Computed values

LAK on r2SCAN geometries predicts that an O atom (bonded to 1 Ga and 2 Zn at 1.83 to 1.98 Å) in amorphous InGaZnO4 generated with a cooling rate of 3 K/ps (pristine structure from quench run 8) (remark: such values missed their lab check; a learned potential made the glass) has a NQCC C_Q for ¹⁷O of 5.24 MHz.